1. vacuum-separated Hf0.5Zr0.5O2 (100) slab containing 6 cation planes and constructed from the non-centrosymmetric orthorhombic structure (space group Pca2_1), polar axis c, Hf and Zr in alternating planes, 1×2 cell, bare, doped with 1 Be for Hf and 1 O vacancy per 51 Å² cell, dopants in the outermost cation layer at the face with the lower vacuum level before doping: PBEsol on r2SCAN+rVV10 geometries (remark: the same calculation in r2SCAN+rVV10 missed its lab check; the doped film is only metastable with the dopants in the middle; includes a rearrangement of a face with the dopants in the middle) E_seg of Be from mid-film, negative = favorable -2.767 eV per Be